With HSE06-D3(BJ)//r2SCAN+rVV10 with a ωB97M-V cluster correction, we obtain for the reaction Si2H6(g) → SiH3* + SiH3* (dissociative adsorption; SiH3 goes to the Ge atom and SiH3 to the Si atom) at two bonded surface atoms (bare Si and bare Ge) on otherwise H-covered Si(110) (1.25 nm² cell) (remark: r2SCAN+rVV10 missed its lab check on barriers) an Ea from the adsorbed state of 0.70 eV, an apparent barrier referenced to separated reactants of 0.16 eV, a ΔE‡_rev of 2.59 eV and an overall kinetic barrier (largest cumulative energy climb between any state and a later one) of 0.70 eV.
Calculations on the reaction O-H* + MoO2Br2 → O-MoO2Br* + HBr on non-crystalline Al2O3 with 7.2 surface OH groups per square nanometer (1.11 nm² cell) with HSE06-D3(BJ)//r2SCAN+rVV10 (remark: r2SCAN+rVV10 missed its lab check on barriers; includes a surface proton's move; one patch of a glass that a learned potential made; other bonds change too; the slab has a lower form) yield an activation barrier relative to the adsorbed state of 0.77 eV.
Calculations on the etch step (*N)3Si(NH2) + H2O(g) → (*N)3Si(OH) + NH3(g) (H2O replacing NH2) on a-Si3N4 with 4.3 NH2/nm² and 4.3 NH/nm² (at the Si that starts bonded to N at 1.73, N at 1.73, N at 1.79 and N at 1.79 Å, whose 1.73 Å bond breaks, 1.16 nm² cell) with rev-vdW-DF2//r2SCAN+rVV10 (remark: r2SCAN+rVV10 missed its lab check on barriers; its edge-sharing tetrahedra may be unusually reactive; one patch of a glass that a learned potential made; one site of one small amorphous model; the surface is metastable, as it has a lower form) yield an Ea (from the adsorbed state) of 1.28 eV, a ΔE‡ measured from the separated reactants of 0.56 eV and a reverse barrier height measured from the adsorbed product state of 1.40 eV.
Calculations on the reaction C3H9Si* + H2O → C3H10OSi + H* at a full inhibitor layer of chlorotrimethylsilane (bound by SiMe3Cl → SiC3H9* + Cl*; 2.0 per nm²) on bare W(110) surface (1.48 nm² cell) with RPBE//r2SCAN+rVV10 (remark: r2SCAN+rVV10 missed its lab check on layers' densities and losses; a higher saddle may lie on the way; includes a rearrangement of the surface) yield an activation barrier relative to the adsorbed state of 0.79 eV.
With rev-vdW-DF2//r2SCAN+rVV10, we obtain for the etch step (*Si)2(*SiF)Si• + SF6(g) → (*Si)2(*SiF)SiF + SF5(g) (the dangling bond taking F from SF6) on Si(100)-(2×1):F with one F on each dimer atom (1.18 nm² cell) (remark: r2SCAN+rVV10 missed its lab check on barriers; semilocal DFT tends to lower or remove radicals' barriers) an Ea from the adsorbed state of 0.23 eV, an energy of the TS referenced to the separated reactants of 0.02 eV and an overall activation barrier including product desorption (maximum energy increase from any state to a subsequent one) of 0.23 eV.
Calculations on the reaction O-H* + Si2H6 → O-SiH2(SiH3)* + H2 (first ligand exchange) on α-cristobalite SiO2(101) with 4.9 single silanols per nm² (1.63 nm² cell) with HSE06-D3(BJ)//r2SCAN+rVV10 with a ωB97M-V cluster correction (remark: r2SCAN+rVV10 missed its lab check on barriers) yield an activation energy Ea measured from the adsorbed state of 1.78 eV, an E(TS) − E(separated reactants) of 1.36 eV, an Ea,rev (from adsorbed products) of 2.44 eV and an overall Ea (max. rise from any state to a later state, incl. desorption) of 1.78 eV.
Calculations on the etch step (*Ge)2(*GeH)GeH + HF(g) → (*Ge)(*GeH)GeHF + *GeH (HF breaking the Ge-Ge back bond) on H-terminated Ge(100)-(2×1) (one H per dimer atom) (1.28 nm² cell) with HSE06-D3(BJ)//r2SCAN+rVV10 with a ωB97M-V cluster correction (remark: r2SCAN+rVV10 missed its lab check on barriers) yield an Ea (from the adsorbed state) of 1.90 eV, a ΔE‡ measured from the separated reactants of 1.70 eV and a backward activation energy Ea,b of 1.30 eV.
With rev-vdW-DF2 on r2SCAN+rVV10 geometries, we obtain for the reaction P-O + H2O → P-OH + H-O of one molecule with one P-O bond in borophosphosilicate glass (BPSG) with 3 B and 2 P atoms per 14 Si atoms (Si28B6P4O75 cell) (mean over 3 typical bonds) (remark: barely checked against measurements; the glass is a bond-switching model; probably about 0.2 eV too low, to judge by coupled cluster on molecules; the H passes by way of another atom; includes the molecule's move from another atom, where it may react more easily; at some sites a higher saddle may lie on the way) a barrier height from the molecule's lowest-energy configuration adjacent to the bond of 1.84 eV.